At the r2SCAN+SOC level, Ga substituting for Pb (site 1 of 2) in Pb2ZrNbO6 (space group R3m) (1 in 8) shows a DOS near EF (about ±0.4 eV) of 0.398 states/eV per atom.

According to r2SCAN meta-GGA, La₂VIr₄Si₃ (space group P-4m2, no. 115) has a cell length a of 4.167 Å and a unit-cell parameter c of 10.22 Å.

According to r2SCAN meta-GGA, a neutral Mo-on-Al antisite defect (Mo_Al) in MoNi₆Al (space group P4/mmm, no. 123) (32-atom supercell, referenced to the pure elements) has a formation energy of 2.91 eV.

According to r2SCAN+SOC, a (110)-oriented CaPtZn₃ surface (space group Cmcm, no. 63) (20.5 Å thick film) (remark: doubtful: it includes the strain energy of another functional's geometry) has an E_surf of 1.05 J m-2.

According to DFT (PBEsol), a (001) film of KNaZnSe₂ (≈8-Å-thick layer with the outermost Se substituted by Te, indices in the ordered crystal's lattice basis) has a mean distance to the closest neighbouring atom of 2.696 Å, a height difference Δz between the highest and lowest atoms of 7.028 Å and a minimum distance d_min from a substitution site to any atom in the rest of the slab of 2.482 Å.

At the r2SCAN meta-GGA level, Si-site As (As_Si) (site 2 of 3) in La₂Pt₃NiSi₄ (space group C222, no. 21) (1 in every 12 substituted) shows a ΔE_sub of 0.51 eV.

At the HSE06 hybrid DFT level, a neutral missing Ga atom (v_Ga) in InGaS₂ (space group I4/mcm, no. 140) (32-atom supercell) shows a DOS near EF (about ±0.4 eV) of 0.264 states/eV per atom.

According to r2SCAN+D3(BJ)-ATM, Br-site Te (Te_Br) (3-fold site) in Rb₂PoBr₆ (space group I4/m, no. 87) (1 in every 24 substituted) has a net spin magnetic moment per cell of 1 μ_B and a largest single-site spin moment (m_max) of 0.584 μ_B.